Relaxed structures from a DFT study of an N vacancy near the interface of Si3N4 on the polar faces of GaN

They can include metastable forms and reference structures, such as a clean host or a free molecule. Learned potentials proposed many of the starting structures, and made any amorphous part.

A periodic cell (Ga75H21N145Si50, charge +2, net moment 1 μB), relaxed in r2SCAN:
291
Lattice="11.4786 0 0 -0.4415 11.4701 0 -0.2932 -0.2245 23.9293" pbc="T T T"
H 7.236 10.308 0.03
N 10.203 1.185 0.471
N 9.119 4.322 0.505
N 0.051 6.571 0.494
N 5.932 5.06 0.711
N 3.306 5.674 0.666
N 1.709 0.386 0.831
N 6.99 1.956 0.753
N 3.844 2.666 0.832
N 2.213 8.809 0.785
N 10.556 9.592 0.767
N 4.314 11.082 0.789
N 0.82 3.561 0.854
N 8.305 7.34 0.875
N 5.286 8.101 0.962
N 7.437 10.408 1.013
Ga 8.732 2.466 1.233
Ga 1.834 6.977 1.238
Ga 7.777 5.528 1.264
Ga 10.138 7.801 1.332
Ga 9.259 10.934 1.335
Ga 0.44 1.642 1.377
Ga 5.705 3.181 1.368
Ga 10.908 4.823 1.352
Ga 0.857 10.134 1.376
Ga 6.536 0.272 1.458
Ga 3.383 0.859 1.48
Ga 2.622 4.017 1.491
Ga 3.929 9.354 1.516
Ga 7.043 8.622 1.574
Ga 4.844 6.371 1.688
N 8.802 2.48 3.236
N 7.854 5.522 3.246
N 1.744 7.025 3.228
N 0.376 1.718 3.332
N 5.661 3.25 3.335
N 10.953 4.802 3.273
N 10.12 7.817 3.28
N 0.83 10.085 3.342
N 9.238 10.915 3.296
N 6.541 0.184 3.399
N 3.479 0.937 3.412
N 2.59 4.012 3.392
N 3.919 9.357 3.423
N 4.803 6.324 3.531
N 7.018 8.6 3.469
Ga 9.192 4.259 3.933
Ga 1.691 0.418 3.999
Ga 10.101 1.222 3.985
Ga 7.018 1.984 3.956
Ga 3.92 2.72 4.032
Ga 0.799 3.493 3.978
Ga 6.138 4.994 4.03
Ga -0.033 6.568 3.954
Ga 8.357 7.289 3.978
Ga 2.134 8.823 3.998
Ga 10.542 9.618 3.972
Ga 7.473 10.419 4.017
Ga 3.007 5.787 4.058
Ga 5.252 8.123 4.121
Ga 4.353 11.154 4.074
N 10.097 1.216 5.939
N 7.01 1.98 5.918
N 0.816 3.502 5.925
N 9.214 4.269 5.888
N -0.048 6.568 5.905
N 8.348 7.322 5.922
N 2.134 8.85 5.943
N 10.534 9.632 5.921
N 1.692 0.441 5.957
N 3.905 2.738 5.97
N 6.126 5.02 5.958
N 3.018 5.794 5.978
N 5.237 8.098 6.026
N 7.462 10.407 5.957
N 4.347 11.152 6.004
Ga 6.567 0.201 6.606
Ga 3.449 0.958 6.627
Ga 0.382 1.722 6.616
Ga 8.768 2.489 6.573
Ga 5.679 3.232 6.6
Ga 2.574 4.006 6.615
Ga 10.981 4.78 6.564
Ga 7.895 5.542 6.563
Ga 4.795 6.291 6.61
Ga 1.705 7.078 6.608
Ga 10.109 7.857 6.574
Ga 7.026 8.616 6.584
Ga 3.889 9.367 6.626
Ga 0.813 10.132 6.615
Ga 9.225 10.903 6.607
N 8.761 2.496 8.524
N 5.668 3.233 8.543
N 10.993 4.789 8.518
N 7.882 5.563 8.493
N 4.789 6.285 8.548
N 1.714 7.088 8.538
N 10.11 7.897 8.524
N 7.004 8.625 8.519
N 6.55 0.193 8.56
N 3.447 0.967 8.575
N 0.39 1.728 8.584
N 2.577 4.014 8.562
N 3.886 9.357 8.557
N 0.818 10.144 8.581
N 9.218 10.908 8.562
Ga 9.208 4.298 9.121
Ga -0.059 6.598 9.134
Ga 8.34 7.351 9.118
Ga 5.237 8.083 9.138
Ga 10.089 1.228 9.19
Ga 6.998 1.977 9.189
Ga 3.898 2.747 9.224
Ga 0.83 3.513 9.24
Ga 6.131 5.014 9.157
Ga 3.011 5.798 9.202
Ga 2.129 8.86 9.231
Ga 7.448 10.397 9.188
Ga 4.32 11.143 9.182
Ga 1.706 0.441 9.278
Ga 10.546 9.674 9.272
N 9.196 4.344 11.044
N 8.342 7.383 11.032
N 10.065 1.249 11.131
N 6.138 4.989 11.106
N 2.999 5.808 11.148
N -0.066 6.643 11.052
N 5.242 8.055 11.073
N 4.278 11.102 11.117
N 6.996 1.964 11.158
N 3.896 2.761 11.177
N 0.827 3.535 11.239
N 2.136 8.842 11.186
N 7.428 10.401 11.155
N 1.715 0.435 11.257
N 10.55 9.745 11.306
Ga 10.957 4.876 11.643
Ga 6.477 0.159 11.721
Ga 8.777 2.57 11.695
Ga 7.868 5.629 11.706
Ga 4.795 6.26 11.695
Ga 10.085 7.905 11.732
Ga 6.996 8.595 11.699
Ga 3.926 9.291 11.741
Ga 0.352 1.716 11.849
Ga 5.67 3.221 11.768
Ga 1.666 7.058 11.816
Ga 3.485 0.968 11.869
Ga 2.606 4.057 11.924
Ga 9.128 11.004 11.857
Ga 0.916 10.119 12.006
H 0.22 1.523 13.392
H 3.735 1.121 13.45
N 6.112 0.005 13.56
N 8.953 2.961 13.552
N 10.783 5.22 13.573
N 8.066 5.785 13.626
N 5.008 6.122 13.593
N 9.977 7.838 13.636
N 6.97 8.305 13.595
N 1.383 7.147 13.743
N 4.036 8.704 13.736
N 2.974 4.265 13.812
N 9.032 0.003 13.936
N 5.592 3.143 13.878
H -0.014 4.562 13.98
N 1.53 9.85 13.977
H 6.568 3.393 14.084
Si 9.143 4.59 14.07
Si 8.38 7.428 14.147
H 4.247 9.643 14.111
Si 5.475 7.635 14.183
Si 4.58 4.665 14.347
Si -0.239 6.853 14.26
H 0.477 2.687 14.41
Si 2.354 8.373 14.47
H 9.334 10.979 14.482
Si 5.631 1.342 14.584
Si 6.97 11.17 14.629
Si 8.841 1.718 14.704
N 0.571 3.42 15.123
N 7.273 1.377 15.296
Si 2.19 3.921 15.275
Si 0.879 10.629 15.286
N 1.53 0.837 15.567
N 9.219 4.356 15.741
N 10.65 10.694 15.705
N 4.676 0.507 15.921
N 10.09 1.865 15.928
N 3.376 2.791 15.932
N 5.656 7.675 15.898
N 8.44 7.841 15.865
N -0.414 6.777 16.021
N 6.598 10.187 15.958
Si 10.628 3.48 16.119
N 4.751 4.866 16.085
N 2.759 8.095 16.159
Si -0.106 0.843 16.31
Si 3.048 1.205 16.31
H 9.05 5.137 16.36
N 1.978 5.258 16.427
Si 7.015 8.582 16.449
Si 9.759 7.554 16.918
Si 4.334 7.988 16.871
N 1.236 10.058 16.944
Si 5.277 10.893 16.936
Si 4.634 3.381 16.982
H 6.512 2.086 17.119
Si 0.518 5.787 17.139
Si 3.489 5.429 17.185
Si -0.424 10.219 17.319
N 4.216 9.621 17.523
N -0.347 4.16 17.583
Si 2.481 9.198 17.608
N 5.777 2.405 17.755
H 6.755 5.892 17.871
N 10.248 8.918 17.945
N -0.217 0.366 18.046
N 2.666 1.359 17.974
N 9.326 6.39 18.111
N 4.001 6.77 18.072
N 6.837 0.127 18.222
N 3.611 4.05 18.245
N 7.054 8.736 18.17
H 2.098 0.633 18.386
H 8.867 2.09 18.556
N 0.534 6.786 18.569
Si 7.853 5.848 18.845
Si 7.338 10.332 18.907
Si 2.839 2.721 18.988
Si 10.157 3.919 18.982
Si 5.842 1.301 19.203
N 8.464 4.32 19.267
N 2.097 8.853 19.347
N 9.484 2.183 19.378
Si 10.519 6.484 19.362
Si 10.345 0.611 19.509
N 8.958 10.626 19.563
Si 6.482 8.066 19.724
Si 10.097 9.261 19.657
Si 4.124 6.377 19.786
Si 1.5 7.31 19.934
N 5.008 -0.145 19.99
N 4.149 2.253 20.033
N 1.49 3.025 20.035
N 10.999 4.944 20.058
N 5.149 5.017 20.055
N 2.462 5.919 20.247
N 7.437 6.757 20.282
N 9.857 7.735 20.322
N 4.855 7.937 20.274
N 6.654 9.688 20.351
N 2.21 0.327 20.507
N 6.551 2.464 20.482
Si 8.064 3.215 20.509
Si 1.198 4.661 20.612
N -0.01 9.862 20.594
Si 1.744 10.059 20.601
Si 3.854 0.726 20.803
Si 5.086 3.49 20.811
Si 4.79 9.696 20.829
N 11.037 0.877 21.143
Si 1.172 1.567 21.056
H -0.385 10.634 21.153
Si 8.659 7.289 21.461
N 0.645 7.359 21.58
H 0.109 8.226 21.591
N 3.135 9.841 21.722
Si 7.276 10.016 21.941
N 8.435 0.213 22.196
N 0.826 4.796 22.325
N 9.525 5.901 22.292
N 8.192 8.646 22.349
N 4.266 3.668 22.381
N 5.548 10.097 22.438
N 4.152 0.919 22.473
N 10.319 2.904 22.549
Si 9.909 1.143 22.569
N 1.687 2.198 22.572
Si 9.103 4.182 22.621
Si -0.183 6.175 22.616
H 4.626 6.257 22.581
H 7.678 0.708 22.688
Si 3.388 2.301 23.049
Si 4.07 10.788 22.973
Si 0.477 3.306 23.066
Si 4.362 5.054 23.391
H 2.001 8.656 23.695
H 10.184 9.36 23.675
H 7.965 7.38 23.808
H 5.01 7.85 23.871

A periodic cell (Ga75H21N145Si50, charge +2, net moment 1 μB), relaxed in r2SCAN:
291
Lattice="11.4786 0 0 -0.4415 11.4701 0 -0.2932 -0.2245 23.9293" pbc="T T T"
H 7.169 10.316 0.002
N 10.155 1.231 0.383
N 0.037 6.587 0.516
N 5.823 5.024 0.603
N 6.934 1.964 0.747
N 3.206 5.703 0.693
N 10.521 9.598 0.746
N 1.672 0.401 0.832
N 3.748 2.693 0.791
N 0.718 3.574 0.826
N 8.253 7.338 0.84
N 2.178 8.83 0.786
N 4.274 11.106 0.761
N 9.12 4.292 0.917
N 5.248 8.103 0.943
N 7.398 10.417 0.981
Ga 8.689 2.428 1.247
Ga 7.705 5.536 1.236
Ga 0.376 1.648 1.345
Ga 5.639 3.173 1.345
Ga 1.78 7.019 1.287
Ga 10.095 7.805 1.314
Ga 9.225 10.956 1.274
Ga 6.5 0.278 1.444
Ga 10.891 4.86 1.416
Ga 0.816 10.148 1.37
Ga 3.343 0.861 1.49
Ga 2.519 4.026 1.487
Ga 3.898 9.373 1.498
Ga 7.01 8.634 1.554
Ga 4.798 6.374 1.669
N 7.798 5.532 3.238
N 0.337 1.724 3.314
N 8.758 2.46 3.262
N 5.614 3.256 3.313
N 10.942 4.818 3.331
N 1.711 7.043 3.254
N 10.084 7.818 3.266
N 0.798 10.092 3.335
N 9.208 10.922 3.255
N 6.506 0.185 3.385
N 3.448 0.944 3.408
N 2.543 4.017 3.382
N 6.987 8.606 3.447
N 3.89 9.365 3.406
N 4.769 6.325 3.508
Ga 9.156 4.257 3.921
Ga 1.652 0.426 3.992
Ga 10.07 1.216 3.986
Ga 6.976 1.984 3.955
Ga 3.881 2.729 4.029
Ga 0.762 3.49 3.998
Ga 6.096 4.994 4.029
Ga -0.066 6.585 3.981
Ga 8.322 7.296 3.972
Ga 2.108 8.84 4.004
Ga 10.506 9.624 3.955
Ga 7.447 10.427 3.999
Ga 2.973 5.79 4.058
Ga 5.224 8.128 4.107
Ga 4.325 11.158 4.071
N 1.67 0.442 5.95
N 10.077 1.213 5.939
N 6.98 1.981 5.915
N 0.795 3.498 5.938
N 9.188 4.271 5.881
N -0.069 6.577 5.922
N 8.326 7.324 5.914
N 2.116 8.855 5.945
N 10.511 9.634 5.908
N 7.441 10.408 5.942
N 3.881 2.741 5.964
N 6.101 5.02 5.952
N 2.998 5.794 5.974
N 5.216 8.098 6.012
N 4.325 11.153 5.998
Ga 6.547 0.2 6.603
Ga 3.427 0.959 6.627
Ga 0.362 1.719 6.623
Ga 8.744 2.489 6.567
Ga 5.654 3.233 6.603
Ga 2.554 4.007 6.622
Ga 10.957 4.782 6.565
Ga 7.873 5.543 6.561
Ga 4.776 6.294 6.612
Ga 1.689 7.082 6.613
Ga 10.087 7.863 6.579
Ga 7.006 8.617 6.579
Ga 3.873 9.368 6.627
Ga 0.79 10.134 6.615
Ga 9.204 10.901 6.606
N 8.749 2.494 8.518
N 5.655 3.233 8.542
N 10.984 4.787 8.516
N 7.872 5.563 8.49
N 4.782 6.284 8.547
N 1.709 7.084 8.54
N 10.103 7.894 8.526
N 6.996 8.621 8.514
N 6.539 0.189 8.554
N 3.436 0.964 8.574
N 0.381 1.723 8.586
N 2.569 4.013 8.564
N 3.881 9.353 8.555
N 0.809 10.139 8.581
N 9.208 10.901 8.559
Ga 9.2 4.298 9.119
Ga -0.064 6.595 9.138
Ga 8.334 7.35 9.124
Ga 5.232 8.081 9.145
Ga 10.078 1.223 9.186
Ga 6.986 1.975 9.186
Ga 3.888 2.745 9.232
Ga 0.822 3.51 9.242
Ga 6.124 5.013 9.162
Ga 3.007 5.795 9.21
Ga 2.125 8.855 9.234
Ga 7.437 10.394 9.189
Ga 4.31 11.14 9.185
Ga 1.697 0.435 9.283
Ga 10.538 9.669 9.28
N 9.202 4.344 11.04
N 8.355 7.38 11.038
N 10.063 1.24 11.123
N 6.144 4.985 11.109
N -0.053 6.633 11.056
N 5.252 8.05 11.079
N 4.275 11.095 11.118
N 6.99 1.961 11.151
N 3.894 2.756 11.182
N 0.831 3.526 11.236
N 3.01 5.8 11.153
N 2.148 8.828 11.186
N 7.425 10.397 11.153
N 1.713 0.423 11.261
N 10.554 9.735 11.315
Ga 10.966 4.866 11.648
Ga 6.472 0.158 11.723
Ga 8.774 2.564 11.679
Ga 7.875 5.626 11.712
Ga 4.804 6.256 11.709
Ga 10.104 7.891 11.748
Ga 7.007 8.59 11.707
Ga 0.348 1.71 11.848
Ga 5.669 3.218 11.779
Ga 1.68 7.046 11.827
Ga 3.935 9.282 11.756
Ga 3.482 0.961 11.876
Ga 2.606 4.053 11.939
Ga 9.126 10.998 11.857
Ga 0.931 10.101 12.01
H 0.208 1.534 13.389
H 3.722 1.115 13.452
N 8.953 2.95 13.526
N 6.102 0.01 13.561
N 10.817 5.189 13.585
N 8.101 5.783 13.627
N 5.035 6.114 13.604
N 7.01 8.295 13.603
N 10.036 7.804 13.653
N 2.963 4.287 13.822
N 1.432 7.108 13.759
N 4.08 8.68 13.756
N 9.029 -0.014 13.919
N 5.59 3.146 13.879
H 0.007 4.517 13.988
N 1.604 9.801 13.966
H 6.566 3.398 14.085
Si 9.165 4.569 14.057
H 4.277 9.623 14.128
Si 8.428 7.424 14.154
Si 5.52 7.62 14.201
Si -0.183 6.812 14.292
Si 4.572 4.667 14.361
H 0.496 2.667 14.456
Si 2.412 8.321 14.492
H 9.33 10.959 14.46
Si 5.63 1.349 14.598
Si 6.967 11.177 14.621
Si 8.849 1.709 14.68
N 0.588 3.394 15.173
N 7.282 1.382 15.282
Si 2.206 3.915 15.299
Si 0.95 10.601 15.252
N 1.562 0.814 15.497
N 9.224 4.318 15.723
N 10.719 10.636 15.66
N 4.679 0.487 15.934
N 10.118 1.822 15.864
N 3.413 2.77 15.892
N 5.719 7.671 15.916
N 8.502 7.877 15.862
N 6.607 10.202 15.955
Si 10.624 3.438 16.14
N 4.726 4.879 16.097
N -0.34 6.747 16.064
Si -0.075 0.803 16.237
N 2.827 8.01 16.2
Si 3.048 1.201 16.286
H 9.07 5.118 16.321
Si 7.068 8.613 16.44
N 1.957 5.212 16.485
Si 9.845 7.578 16.894
Si 4.409 7.944 16.921
N 1.336 10.052 16.914
Si 5.282 10.891 16.949
Si 4.607 3.387 16.993
H 6.501 2.114 17.153
Si 3.475 5.421 17.233
Si 0.484 5.657 17.229
Si -0.326 10.205 17.283
N 11.01 4.137 17.637
Si 2.523 9.143 17.62
N 4.256 9.584 17.558
N 5.746 2.412 17.772
H 6.71 6.314 17.757
N 2.569 1.393 17.928
N 10.397 8.887 17.934
N -0.14 0.336 17.972
N 9.38 6.429 18.06
N 6.82 0.166 18.22
N 4.103 6.715 18.153
N 7.11 8.805 18.154
H 1.978 0.676 18.319
N 3.6 4.049 18.256
H 8.59 1.92 18.416
Si 7.843 6.01 18.63
Si 9.726 3.81 18.815
N 7.996 4.315 18.808
N 0.572 6.437 18.805
Si 2.792 2.745 18.929
Si 7.367 10.4 18.876
N 9.412 2.117 18.989
Si 5.816 1.341 19.224
Si 10.295 0.684 19.328
Si 10.446 6.361 19.428
N 2.062 8.76 19.352
N 8.996 10.643 19.459
Si 10.146 9.275 19.612
Si 6.574 8.152 19.708
Si 4.406 6.354 19.87
N 4.986 -0.122 19.987
N 4.075 2.208 19.969
Si 1.592 7.166 20.019
N 1.607 3.123 20.143
N 10.226 4.788 20.149
N 7.546 6.831 20.194
Si 7.2 4.058 20.315
N 5.501 4.948 20.348
N 9.944 7.753 20.3
N 4.976 7.96 20.306
N 6.67 9.777 20.324
N 2.131 0.328 20.482
N 2.787 5.937 20.473
N 6.433 2.526 20.574
N -0.032 9.891 20.621
Si 1.708 10.04 20.573
Si 3.772 0.704 20.764
Si 4.929 3.405 20.82
Si 4.817 9.738 20.808
N 10.925 1.026 21.003
Si 1.084 1.603 20.988
H -0.398 10.711 21.108
Si 2.086 4.493 21.162
Si 8.719 7.419 21.43
Si 9.289 4.478 21.59
N 0.743 7.348 21.62
H 0.211 8.22 21.558
N 3.128 9.888 21.68
Si 7.269 10.119 21.911
N 8.345 0.312 22.101
N 3.666 3.811 22.204
N 0.823 4.8 22.322
N 9.563 6.069 22.319
N 8.216 8.765 22.305
H 7.532 0.866 22.396
N 4.044 0.989 22.445
Si 9.767 1.282 22.441
N 5.533 10.172 22.416
N 10.056 3.084 22.493
N 1.436 2.148 22.589
Si -0.147 6.228 22.637
H 4.461 6.297 22.597
Si 4.039 10.841 22.943
Si 0.264 3.336 23.039
Si 3.118 2.252 23.055
Si 4.171 5.101 23.391
H 1.953 8.652 23.694
H 10.162 9.366 23.653
H 7.923 7.351 23.771
H 4.975 7.855 23.852

A periodic cell (Ga75H21N145Si50, charge +3), relaxed in r2SCAN:
291
Lattice="11.4786 0 0 -0.4415 11.4701 0 -0.2932 -0.2245 23.9293" pbc="T T T"
H 7.161 10.312 0.007
N 10.156 1.232 0.374
N 0.036 6.591 0.516
N 5.819 5.024 0.608
N 3.202 5.704 0.698
N 10.516 9.602 0.75
N 6.93 1.964 0.755
N 3.744 2.695 0.794
N 0.71 3.576 0.825
N 2.176 8.831 0.791
N 4.272 11.107 0.765
N 1.667 0.408 0.87
N 9.111 4.301 0.857
N 8.251 7.335 0.854
N 5.247 8.103 0.95
N 7.394 10.416 0.985
Ga 8.682 2.493 1.238
Ga 0.358 1.665 1.349
Ga 7.744 5.511 1.25
Ga 1.774 7.015 1.293
Ga 10.091 7.803 1.317
Ga 9.219 10.966 1.274
Ga 5.64 3.181 1.351
Ga 10.833 4.841 1.403
Ga 0.81 10.137 1.373
Ga 6.506 0.281 1.454
Ga 3.354 0.869 1.498
Ga 2.508 4.031 1.489
Ga 3.897 9.37 1.503
Ga 7.011 8.629 1.56
Ga 4.805 6.37 1.677
N 0.332 1.727 3.316
N 8.748 2.462 3.272
N 5.611 3.26 3.32
N 10.94 4.819 3.332
N 7.788 5.545 3.267
N 1.707 7.047 3.259
N 10.081 7.822 3.271
N 0.797 10.098 3.337
N 9.205 10.926 3.257
N 6.502 0.188 3.393
N 3.444 0.947 3.414
N 2.539 4.018 3.385
N 3.887 9.368 3.412
N 4.763 6.328 3.517
N 6.983 8.611 3.455
Ga 9.149 4.264 3.909
Ga 1.647 0.432 3.993
Ga 10.061 1.22 3.983
Ga 6.973 1.988 3.958
Ga 3.878 2.735 4.03
Ga 0.755 3.499 3.996
Ga 6.093 4.999 4.037
Ga -0.071 6.583 3.977
Ga 8.317 7.299 3.977
Ga 2.105 8.84 4.004
Ga 10.5 9.626 3.952
Ga 7.445 10.429 3.999
Ga 2.969 5.793 4.058
Ga 5.222 8.13 4.109
Ga 4.322 11.158 4.073
N 10.075 1.216 5.942
N 6.976 1.983 5.922
N 0.793 3.499 5.941
N 9.186 4.273 5.884
N -0.071 6.579 5.924
N 8.325 7.329 5.924
N 2.113 8.857 5.948
N 10.51 9.637 5.91
N 7.439 10.411 5.946
N 1.668 0.445 5.953
N 3.877 2.742 5.969
N 6.096 5.021 5.964
N 2.994 5.795 5.978
N 5.213 8.1 6.017
N 4.322 11.155 6.004
Ga 6.545 0.202 6.599
Ga 3.424 0.961 6.624
Ga 0.359 1.722 6.618
Ga 8.743 2.494 6.561
Ga 5.651 3.235 6.602
Ga 2.551 4.009 6.619
Ga 10.952 4.783 6.559
Ga 7.872 5.545 6.556
Ga 4.772 6.296 6.61
Ga 1.685 7.082 6.609
Ga 10.086 7.865 6.574
Ga 7.004 8.62 6.576
Ga 3.871 9.369 6.624
Ga 0.788 10.136 6.61
Ga 9.203 10.904 6.6
N 8.749 2.495 8.52
N 5.653 3.233 8.549
N 10.984 4.788 8.519
N 7.872 5.564 8.493
N 1.709 7.084 8.543
N 10.103 7.896 8.528
N 6.995 8.622 8.517
N 6.538 0.189 8.557
N 3.435 0.966 8.579
N 0.382 1.724 8.589
N 2.568 4.014 8.569
N 4.78 6.286 8.553
N 3.88 9.354 8.558
N 0.809 10.142 8.583
N 9.209 10.903 8.56
Ga 9.199 4.297 9.111
Ga -0.066 6.595 9.131
Ga 8.334 7.351 9.116
Ga 5.232 8.083 9.137
Ga 10.078 1.224 9.179
Ga 6.987 1.974 9.177
Ga 3.887 2.745 9.224
Ga 0.82 3.51 9.233
Ga 6.124 5.014 9.152
Ga 3.007 5.796 9.203
Ga 2.124 8.855 9.224
Ga 7.438 10.395 9.179
Ga 4.31 11.141 9.177
Ga 1.696 0.438 9.278
Ga 10.537 9.669 9.268
N 9.202 4.342 11.039
N 8.355 7.38 11.037
N 10.067 1.242 11.123
N 6.146 4.986 11.11
N -0.053 6.633 11.056
N 5.253 8.048 11.08
N 7.429 10.395 11.149
N 4.276 11.094 11.118
N 6.991 1.958 11.151
N 3.896 2.756 11.189
N 0.833 3.527 11.241
N 3.014 5.799 11.161
N 2.148 8.826 11.186
N 1.717 0.426 11.269
N 10.555 9.734 11.314
Ga 10.964 4.866 11.638
Ga 6.478 0.153 11.708
Ga 8.775 2.563 11.671
Ga 7.879 5.626 11.697
Ga 4.811 6.256 11.698
Ga 10.104 7.892 11.735
Ga 7.009 8.591 11.698
Ga 3.935 9.281 11.741
Ga 0.348 1.71 11.848
Ga 5.676 3.218 11.761
Ga 1.679 7.047 11.812
Ga 9.13 10.997 11.844
Ga 3.489 0.958 11.871
Ga 2.608 4.049 11.915
Ga 0.927 10.101 11.99
H 0.209 1.546 13.394
H 3.769 1.125 13.456
N 8.942 2.95 13.524
N 6.112 -0.003 13.552
N 10.81 5.187 13.582
N 8.096 5.788 13.624
N 5.044 6.109 13.607
N 10.033 7.791 13.647
N 7.007 8.3 13.602
N 2.984 4.3 13.843
N 1.438 7.091 13.761
N 4.079 8.671 13.756
N 9.034 -0.018 13.916
N 5.597 3.142 13.889
H -0.006 4.508 13.98
N 1.594 9.778 13.967
H 6.58 3.38 14.079
Si 9.159 4.565 14.056
H 4.274 9.616 14.123
Si 8.423 7.43 14.156
Si 5.522 7.63 14.203
Si -0.188 6.8 14.296
Si 4.614 4.659 14.379
H 0.505 2.676 14.455
Si 2.418 8.313 14.493
H 9.339 10.956 14.452
Si 5.632 1.336 14.575
Si 6.975 11.165 14.614
Si 8.852 1.702 14.67
N 0.586 3.405 15.173
N 7.281 1.371 15.268
Si 2.186 3.946 15.326
Si 0.946 10.588 15.252
N 1.566 0.805 15.49
N 9.217 4.32 15.722
N 10.717 10.633 15.656
N 4.681 0.501 15.923
N 10.12 1.823 15.856
N 3.39 2.793 15.891
N 5.721 7.668 15.916
N 8.503 7.88 15.861
N 6.603 10.198 15.951
Si 10.617 3.441 16.142
N 4.742 4.878 16.107
N -0.34 6.745 16.064
Si -0.08 0.799 16.233
N 2.834 8.003 16.201
Si 3.05 1.2 16.268
H 9.062 5.118 16.323
Si 7.07 8.611 16.446
N 1.962 5.232 16.498
Si 9.844 7.576 16.898
Si 4.416 7.941 16.928
N 1.333 10.041 16.909
Si 5.289 10.9 16.948
Si 4.617 3.392 17.002
H 6.505 2.107 17.149
Si 3.484 5.426 17.25
Si 0.474 5.661 17.242
Si -0.329 10.203 17.282
N 4.247 9.592 17.537
N 11.012 4.138 17.636
Si 2.516 9.138 17.632
N 5.743 2.399 17.764
H 6.715 6.31 17.756
N 2.575 1.402 17.912
N 10.395 8.886 17.931
N -0.13 0.337 17.966
N 9.381 6.426 18.061
N 6.817 0.165 18.217
N 3.601 4.042 18.249
N 4.114 6.718 18.16
N 7.103 8.805 18.156
H 1.916 0.716 18.258
H 8.591 1.917 18.421
Si 7.845 6.004 18.634
Si 9.727 3.807 18.822
N 7.995 4.308 18.809
N 0.569 6.439 18.808
Si 2.797 2.74 18.939
Si 7.366 10.4 18.88
N 9.42 2.114 18.983
Si 5.812 1.338 19.237
Si 10.302 0.683 19.33
Si 10.445 6.357 19.437
N 2.068 8.755 19.35
N 8.998 10.644 19.446
Si 10.145 9.276 19.611
Si 6.58 8.152 19.718
Si 4.413 6.353 19.887
N 4.99 -0.127 19.983
N 4.089 2.199 19.963
Si 1.593 7.161 20.027
N 1.615 3.119 20.146
N 10.223 4.787 20.151
N 7.551 6.828 20.195
Si 7.208 4.056 20.326
N 5.502 4.943 20.347
N 9.939 7.755 20.297
N 4.98 7.961 20.31
N 6.674 9.778 20.327
N 2.135 0.328 20.466
N 2.79 5.933 20.468
N 6.435 2.524 20.57
N -0.03 9.889 20.61
Si 1.711 10.04 20.571
Si 3.774 0.693 20.769
Si 4.931 3.404 20.831
Si 4.821 9.737 20.817
N 10.935 1.004 20.995
Si 1.087 1.597 20.99
H -0.398 10.71 21.099
Si 2.094 4.491 21.173
Si 8.724 7.415 21.442
Si 9.297 4.468 21.608
N 0.741 7.346 21.615
H 0.21 8.217 21.557
N 3.131 9.896 21.675
Si 7.273 10.121 21.918
N 8.348 0.312 22.098
N 3.667 3.808 22.202
N 0.829 4.798 22.323
N 9.573 6.07 22.311
N 8.219 8.766 22.301
H 7.543 0.859 22.427
N 4.048 0.988 22.445
Si 9.774 1.275 22.448
N 10.09 3.062 22.445
N 5.535 10.173 22.417
N 1.441 2.137 22.591
H 4.454 6.291 22.598
Si -0.142 6.227 22.65
Si 0.267 3.331 23.038
Si 4.044 10.843 22.953
Si 3.122 2.251 23.06
Si 4.173 5.101 23.406
H 1.951 8.649 23.699
H 10.157 9.367 23.657
H 7.918 7.327 23.782
H 4.974 7.85 23.86
